- TiSi$_2$S$_6$ (space group P$\bar{3}$1m, no. 162): HISS (remark: doubtful) calculated band gap 0.32 eV
- FeNbO$_4$ (space group Pnc2, no. 30), at the lattice parameters of ScNbO$_4$: r2SCAN meta-GGA (remark: without LO-TO splitting) maximum zone-center phonon frequency (no LO-TO splitting) 786 cm-1; vs observed: unstrained FeNbO4 (monoclinic, P2/c): highest zone-centre phonon = 818 cm⁻¹ (Ag, highest Raman-active mode, Raman spectroscopy)
- CsAlF$_4$ (space group P4/mmm, no. 123), at the lattice parameters of RbAlF$_4$: PET-MAD-S 1.6 (machine-learned potential) frequency of the lowest Γ-point optical mode (negative values denote imaginary frequencies) 104.8 cm-1
- InGaBP$_3$ (space group P3m1, no. 156), ε_[0001] = -1%, uniaxial: DFT (PBEsol) volume per atom 18.7 Å³/atom
- SrMgSb (space group I4/mmm, no. 139): HSE06 hybrid DFT frequency of the lowest Γ-point optical mode (negative values denote imaginary frequencies) 64.94 cm-1
- Cu$_2$SnBr$_6$ (space group R$\bar{3}$, no. 148), under 4 GPa pressure: HSE06+D3 calculated direct band gap 1.827 eV
- MgZnGeS$_4$ (space group I$\bar{4}$, no. 82): PET-OMat-S+D3(BJ) (machine-learned potential) volume per atom 21.1 Å³/atom
- Al$_5$N$_3$O$_3$ (space group Pmm2, no. 25): SOGGA volume per atom 11.3 Å³/atom